First-principles data

formula & space group & case & theory & remark & result \\
\hline
glassy Ga2O3 & - & O atom (bonded to 3 Ga at 1.86 to 2.00 Å), pristine, quenched model 1 & HSE06 on r2SCAN geometries & such values missed their lab check; a learned potential made the glass & ¹⁷O quadrupolar coupling constant C_Q 6.49 MHz \\
t-HfO2 (space group P42/nmc) with 50% Zr placed in adjacent cation planes in turn, the planes perpendicular to b of the polar phase & - & no applied stress or strain, modeled with a Hf16Zr16O64 cell & r2SCAN+rVV10 & - & ECN(Zr) 6.7; mean Zr bond length 2.155 Å; ECN(Hf) 6.6; mean Hf bond length 2.140 Å; ECN(O) 3.3; mean O bond length 2.148 Å \\
CH3CH2CH2C(a) → CH3CH2CHC(a) + H(a) on Al3Sc(111)-Al/Sc & - & - & optB88-vdW//rev-vdW-DF2 & not checked against measurements & ΔE_rxn (species adsorbed separately) -0.28 eV \\
amorphous In-Ga-Zn-O (In:Ga:Zn = 2:1:2) & - & O atom (bonded to 1 In, 1 Ga and 1 Zn; 3.11 Å from the defect) at an O vacancy (charge 0; the missing O was bonded to 2 In and 2 Zn; nearest metals Zn at 1.8 Å, In at 1.9 Å, Zn at 2.2 Å, In at 2.5 Å and In at 2.9 Å) & DFT-r2SCAN & such values missed their lab check; a learned potential made the glass; it may ionize in a larger cell & ¹⁷O quadrupolar coupling constant C_Q -4.33 MHz; η (EFG) 0.61 \\
initially bare amorphous Al2O3 surface at an adsorbed HF coverage of 9.9 nm⁻² & - & A = 1.11 nm² per surface cell & r2SCAN+rVV10 & a rebuilt layer, which a real surface needn't reach; from a provisional projection; one patch of a glass that a learned potential made; the slab may be too thin & mean ICOHP of the intact Al–O back bonds before modification, for surface Al bonded to 1 F of the added atoms -5.74 eV; average Al-O back-bond ICOHP after surface modification (unbroken bonds, surface Al with 1 added F) -5.37 eV \\
w-AlN with 8.33% In on the cation sublattice, ordered as complete columns parallel to c & - & no applied stress or strain, modeled with an Al44In4N48 cell & DFT (LDA) & the same calculation in r2SCAN+rVV10 missed its lab check & electromechanical coupling coefficient k_t² 7.0 % \\
amorphous In-Ga-Zn-O (In:Ga:Zn = 1:3:2) & - & Ga atom (bonded to 4 O; 3.69 Å from the defect) at interstitial H (charge -1; as H on metal; nearest metals Zn at 1.6 Å, In at 2.1 Å, Ga at 2.4 Å, Ga at 3.1 Å and Ga at 3.2 Å) & DFT-r2SCAN & such values missed their lab check; a learned potential made the glass; usually not the lowest form at this charge; includes a lasting rearrangement of the glass & C_Q (e²qQ/h) of ⁷¹Ga -15.3 MHz; η (EFG) 0.70 \\
Cl on the Al site at the Σ3 (112)[1-10] symmetric tilt grain boundary of CsCl-type NiAl & - & 1.24 at/nm² of solute & LAK + Landauer transport & the same calculation in r2SCAN missed its lab check on pure metals' clean boundaries; may not be converged & segregation-induced change in GB specific resistance 0.151 fΩ m²; resistance-area product 0.457 fΩ m²; 1 − T̄ (T̄ = mean electron transmission probability) 32.3 %; Landauer conductance divided by cross-sectional area 0.7072 ×10¹⁵ S/m² \\
Si at the Σ7 (0001) twist grain boundary in hcp Ru & - & 1 solute atom per 1.33 nm² & RPBE & only its sign in r2SCAN was checked against measurements & effect of solute on work of separation, per solute atom, Rice-Wang (positive = cohesion-enhancing, negative = embrittling), ground-state solute site on either fracture surface -0.47 eV \\
amorphous In-Ga-Zn oxide (In:Ga:Zn = 3:1:2) & - & O atom (bonded to 2 In and 2 Zn; 2.78 Å from the defect) at an O vacancy (charge +2; the missing O was bonded to 1 In, 1 Ga and 2 Zn; nearest metals Zn at 2.0 Å, Zn at 2.3 Å, In at 2.6 Å, Ga at 2.6 Å and In at 3.3 Å) & LAK on r2SCAN geometries & such values missed their lab check; a learned potential made the glass & ¹⁷O quadrupolar coupling constant C_Q -2.39 MHz \\
PtPb4 & P4/nbm & cell and coordinates from the r²SCAN meta-GGA & DFT-r2SCAN & - & areal ballistic conductance for transport normal to the (001) plane 0.469 ×10¹⁵ S/m²; areal ballistic conductance for transport normal to the (100) plane 0.448 ×10¹⁵ S/m²; areal ballistic conductance for transport normal to the (110) plane 0.453 ×10¹⁵ S/m²; areal ballistic conductance for transport normal to the (101) plane 0.483 ×10¹⁵ S/m²; areal ballistic conductance for transport normal to the (111) plane 0.479 ×10¹⁵ S/m² \\
amorphous Ga-Zn oxide (Ga:Zn = 5:1) & - & O atom (bonded to 3 Ga at 1.84 to 2.02 Å), defect-free, quenched sample 1 & HSE06 on r2SCAN geometries & such values missed their lab check; a learned potential made the glass & ¹⁷O quadrupolar coupling constant C_Q -5.53 MHz \\
stack of MoS2, MoS2 and WS2 (bottom to top) in AbA BcB CaC stacking & - & stacking listed bottom to top, anions in uppercase, layers strained to a common in-plane lattice constant & r2SCAN+rVV10 & not checked against measurements & charge transfer (CT) in electrons from lower layer 1 to upper layer 2 1.68 ×10¹² cm⁻²; charge transfer (CT) in electrons from lower layer 2 to upper layer 3 0.77 ×10¹² cm⁻² \\
Lu-substituted polar orthorhombic ZrO2 with Lu on 6.25% of cation sites and 1.56% of the O sites vacant to compensate it & - & coherently strained (111) film, +2% biaxial, disorder represented by one Zr30Lu2O63 quasirandom cell, single ferroelectric domain, 1-axis long, 3-axis parallel to the fluorite-referenced polarization & DFT (LDA) & not checked against measurements & elastic stiffness coefficient c11 (Voigt notation) 330 GPa; elastic stiffness coefficient c22 (Voigt notation) 375 GPa; elastic stiffness coefficient c33 (Voigt notation) 373 GPa; elastic stiffness coefficient c23 (Voigt notation) 124 GPa; elastic stiffness coefficient c13 (Voigt notation) 104 GPa; elastic stiffness coefficient c12 (Voigt notation) 131 GPa \\
P2* cracking to 2 atomic P* on a RhAl(110) slab with an Al/Rh mixed termination & - & - & rev-vdW-DF2 & not checked against measurements; an adsorbate's atoms are at most weakly bonded to each other & ΔE_rxn (species adsorbed separately) 0.32 eV \\
breakdown of CHCHC* into CHC* and CH* on an Rh(111) surface carrying a preadsorbed I layer of 4.0 atoms per nm² & - & lateral cell area: 1.01 nm² & harmonic transition-state theory on RPBE//rev-vdW-DF2 & - & 200 °C forward rate constant, log10(k/s⁻¹) 1.0; 300 °C forward rate constant, log10(k/s⁻¹) 3.1; 400 °C forward rate constant, log10(k/s⁻¹) 4.7; 300 °C reverse rate constant per site at unit coverages, log10(k/s⁻¹) 5.1 \\
wurtzite GaN & P63mc & O on N's site next to a vacancy of Ga, charge +1, spin 3/2, about Cs symmetry, nucleus: N with 3 Ga at 1.93 to 1.94 Å, with the most spin, mean of 3 alike & r2SCAN on HSE06 geometries & a state with opposed spins is lower; the ground state is unsure & e²Qq/h (¹⁴N) 4.20 MHz; net unpaired spin inside the atomic Voronoi polyhedron 0.848 electrons \\
HfF4(100) & - & reaction Hf* + 4 F* + 4 H2(g) → Hf vacancy + HfH4(g) + 4 HF(g) at a top Hf atom (originally bonded to 6 F), 1.52 nm² cell & rev-vdW-DF2//r2SCAN+rVV10 & r2SCAN+rVV10 missed its lab check on which materials etch & energy change of the overall reaction per etched atom 12.10 eV \\
reaction Cu(hfac)* + O* → Cu* + CF3C(O)2CHC(CF3)O* on Cu(111) & - & hfac: hexafluoroacetylacetonate & optB88-vdW//rev-vdW-DF2 & the same calculation in rev-vdW-DF2 missed its lab check; the saddle is only one stage's, and another may be higher; DFT didn't follow the whole path & activation energy Ea (reference: reactants adsorbed separately) 0.56 eV \\
self-trapped holes (a peroxide at charge +2) in amorphous In-Ga oxide (In:Ga = 1:1) & - & on atoms within a few Å of an O site at the top of the valence band, originally bonded to Ga at 1.91 Å, In at 2.04 Å, In at 2.13 Å & HISS & a learned potential made the glass; not checked against measurements, and a related check on crystals missed; a single hole may be bound too weakly; one site in one model & effective U of the defect -0.02 eV \\
the reaction SiBr2(CH3)2* → SiBr2CH3* + CH3* on Mo(110) & - & - & r2SCAN+rVV10//rev-vdW-DF2 & the same calculation in rev-vdW-DF2 missed its lab check; the path may rise further; only an estimate, as no saddle converged; further bonds break past the saddle & activation barrier relative to the adsorbed reactant 0.14 eV; energy of the activated complex relative to the reactant in the gas phase -0.92 eV \\
α-quartz silicon dioxide & - & Ge_Si-F_i pair, charge 0, spin 1/2, about C1 symmetry, nucleus: O with 2 Si at 1.61 Å, 2.75 Å from the atom with the most spin & r2SCAN on HSE06 geometries & HSE06, which gave the structure, may spread the hole too far & ¹⁷O quadrupole coupling constant -5.30 MHz; net unpaired spin inside the atomic Voronoi polyhedron 0.018 electrons \\
amorphous InGaZnO4 surface at a coverage of 6.9 OH per nm² & - & O atom (in ClMoO2; bonded to Mo; accepting an H bond from O; one of 2 alike) of reacted MoO2Cl2 (split into ClMoO2 (on O) and Cl (on Ga)), at a coverage of 0.86/nm² & PBEsol ΔSCF on r2SCAN+rVV10 geometries & its lab check passed, but had no case like this; one small patch, and a learned potential made the glass; the surface is metastable, as it has a lower form; other products may be lower & oxygen 1s ionisation energy referred to the adsorbate-free surface's vacuum level after calibration against a single measured line 536.03 eV; ΔEB(O 1s) relative to the substrate line 1.39 eV \\
HF2⁻-mediated Si–O bond scission in the SiO2 model cluster Si(OSiH3)3-OSiH3 in water & - & microsolvated by 3 extra waters, 1 mol/L etchant, associative route & ωB97M-V/C-PCM//B3LYP-D4 & this method missed its lab check; the vibrations don't confirm a saddle & G(TS2) − G(separated reactants) for H transfer at 25 °C 50.7 kJ/mol \\
wurtzite GaN containing 16.7 at.% lanthanum relative to total cations & - & (0001) film, equibiaxial strain -3%, one SQS realization (Ga40La8N48), single polarization domain & DFT-PBEsol & not checked against measurements & piezoelectric coefficient e33 0.50 C m⁻²; piezoelectric coefficient e31 -0.75 C m⁻²; piezoelectric coefficient e15 -0.65 C m⁻²; thin-film piezoelectric stress constant e31,f (clamped) -0.93 C m⁻² \\
WC & P-6m2 & free-standing 1.33 nm diameter [0001] nanowire, 38 atoms per repeat, as W19C19 & DFT-r2SCAN & partly reconstructed from the ideal cut; magnetic here, unlike the bulk, perhaps spuriously; functionals differ widely on its moments & highest atom-resolved magnetic moment 0.31 Bohr magnetons; lowest signed atom-resolved magnetic moment (positive along the largest moment) -0.04 Bohr magnetons; net magnetic moment per 38-atom cell (sum of atomic moments) 1.11 Bohr magnetons \\
reaction Co(CO)3(NO)(g) + 9/2 SiH2Cl2(g) → CoSi2(s) + 5/2 SiCl2(g) + 3 CO(g) + 4 HCl(g) + NH3(g) + H2O(g) & - & - & optB88-vdW//rev-vdW-DF2 & this method missed its lab check, putting depositions too far uphill & ZPE-uncorrected reaction energy (electronic energies only) 4.97 eV; Gibbs free energy of reaction at 200 °C and 1 bar partial pressure of each gas 1.10 eV; Gibbs free energy of reaction at 300 °C and 1 bar partial pressure of each gas 0.29 eV; Gibbs free energy of reaction at 400 °C and 1 bar partial pressure of each gas -0.51 eV \\
silicon-I & - & Mn interstitial migration, path: the lowest for long-range travel, charge +1 & DFT-PBEsol & the same calculation in r2SCAN missed its lab check & activation volume for migration (positive when the barrier increases with pressure) 7.5 Å3; strain derivative of the migration barrier for biaxial strain in the (001) plane (tensile positive), minimum over orientations -78 meV/%; biaxial strain sensitivity of the activation energy for migration, (001) plane, tension positive, signed maximum over orientations -40 meV/%; minimum strain derivative of the migration barrier over orientations, uniaxial stress along [110] (tensile strain positive) -47 meV/%; highest change in migration barrier per unit tensile strain over all orientations, uniaxial stress along [110] -16 meV/% \\
reactant complex of the gas-phase oxidative addition Rh(Me-amd)(CO)2 + HCl → RhH(Me-amd)Cl(CO)2 & - & singlet; Me-amd: N,N'-dimethylacetamidinate & PBE0-D3(BJ)//ωB97X-D3(BJ) & not checked against measurements & 298 K enthalpy referenced to the isolated reactants -32.7 kJ/mol \\
gas-phase ion-pair formation e⁻ + GeHEt2 → GeHEt⁻ + C2H5⁺ + e⁻ & - & - & ωB97M-V//ωB97X-D3(BJ) & not checked against measurements & thermodynamic energy threshold E_thr at 0 K 9.14 eV \\
gas-phase silylation Cu(P(CH3)3)Cp + SiH4 → Cu(P(CH3)3)(SiH3) + CpH & - & - & ωB97X-D3(BJ) & - & singlet TS entropy relative to isolated reactants (T = 298 K, p = 1 bar) -140.0 J/(mol K); change in zero-point energy on going from the free reactants to the singlet transition state -3.7 kJ/mol \\
gaseous Al(CH2Ph)Cl & - & name: (benzyl)chloroaluminium & ωB97M-V//ωB97X-D3(BJ) & not checked against measurements & AIE (cation rearranges) 6.29 eV \\